First-principles data

At the r2SCAN+rVV10 shifted to the HSE06 gap level, Rb2CeAcTe4 [P2/m] shows a refractive index at long wavelengths of 2.22, an electronic permittivity of 4.94, a refractive index at 589 nm of 2.35, a birefringence at long wavelengths of 0.109, a birefringence at 589 nm of 0.146 and an onset of direct absorption at 1 per μm of 3.36 eV.

At the r2SCAN shifted to the HSE06 gap with spin–orbit coupling level, PbCH5SBr3 [Pm] shows a refractive index at long wavelengths of 2.17, an electronic permittivity of 4.72, a refractive index at 589 nm of 2.42, a birefringence at long wavelengths of 0.128, a birefringence at 589 nm of 0.176 and an onset of direct absorption at 1 per μm of 1.47 eV.

According to r2SCAN+rVV10 shifted to the HSE06 gap, KSbS3 [P21] has a refractive index at long wavelengths of 2.38, an electronic permittivity of 5.64, a refractive index at 589 nm of 2.62, a birefringence at long wavelengths of 0.260, a birefringence at 589 nm of 0.434 and an onset of direct absorption at 1 per μm of 2.58 eV.

According to r2SCAN+rVV10 shifted to the HSE06 gap, Tl2ErBr5 [C2/c] has a refractive index at long wavelengths of 2.06, an electronic permittivity of 4.23, a refractive index at 589 nm of 2.13, a birefringence at long wavelengths of 0.033, a birefringence at 589 nm of 0.041 and a Abbe number of 20.

According to r2SCAN shifted to the HSE06 gap with spin–orbit coupling, Ra2ZnBi2 [Ibam] has a refractive index at long wavelengths of 4.35, an electronic permittivity of 18.9, a refractive index at 589 nm of 3.49, a birefringence at long wavelengths of 0.502, a birefringence at 589 nm of 0.624 and an onset of direct absorption at 1 per μm of 0.26 eV.

According to r2SCAN shifted to the HSE06 gap, juangodoyite Na2Cu(CO3)2 has a refractive index at long wavelengths of 1.61, an electronic permittivity of 2.59, a refractive index at 589 nm of 1.63, a birefringence at long wavelengths of 0.163, a birefringence at 589 nm of 0.178 and a Abbe number of 36.

According to r2SCAN+rVV10 shifted to the HSE06 gap, C6H14MgN8O14 [P-1] has a refractive index at long wavelengths of 1.76, an electronic permittivity of 3.11, a refractive index at 589 nm of 1.84, a birefringence at long wavelengths of 0.460, a birefringence at 589 nm of 0.548 and a Abbe number of 12.

According to r2SCAN+rVV10 shifted to the HSE06 gap, RbTbTe4 [P4/nbm] has a refractive index at long wavelengths of 3.00, an electronic permittivity of 9.03, a refractive index at 589 nm of 4.08, a birefringence at long wavelengths of 0.879, a birefringence at 589 nm of 2.050 and an onset of direct absorption at 1 per μm of 1.91 eV.

According to r2SCAN shifted to the HSE06 gap, Tl2InPu3O12 [C2] has a refractive index at long wavelengths of 2.25, an electronic permittivity of 5.08, a refractive index at 589 nm of 2.72, a birefringence at long wavelengths of 0.249, a birefringence at 589 nm of 0.973 and an onset of direct absorption at 1 per μm of 2.14 eV.

At the r2SCAN+U shifted to the HSE06 gap level, Cr2SnTeO8 [Cmmm] shows a refractive index at long wavelengths of 2.06, an electronic permittivity of 4.23, a refractive index at 589 nm of 2.10, a birefringence at long wavelengths of 0.150, a birefringence at 589 nm of 0.157 and a Abbe number of 30.

At the r2SCAN shifted to the HSE06 gap level, Ba2CaSeO6 [Fm-3m] shows a refractive index at long wavelengths of 1.92, an electronic permittivity of 3.69, a refractive index at 589 nm of 1.95, a Abbe number of 47, an onset of direct absorption at 1 per μm of 4.94 eV and a calculated onset above band gap of 0.68 eV.

According to r2SCAN shifted to the HSE06 gap, NaUVO6 [P21/c] has a refractive index at long wavelengths of 1.98, an electronic permittivity of 3.92, a refractive index at 589 nm of 2.04, a birefringence at long wavelengths of 0.070, a birefringence at 589 nm of 0.064 and a Abbe number of 21.